Simulation summary

Q: What does DFT (PBEsol) give for In1 N2 Sc1 (Cmmm)?
A: The volume is 11.9 Å³/atom.

Q: What does LAK give for Al2 Ga3 N6 Sc1 (P31m)?
A: The volume is 11.8 Å³/atom.